| crystal | symmetry | system | method | remark | ε∞ (isotropic average) | isotropically averaged refractive index n(λ → ∞) |
|---|---|---|---|---|---|---|
| InGaAl3As5 | Imm2 | on the lattice of InGaAl3P5 | GGA-PBEsol | doubtful | 10.24 | 3.200 |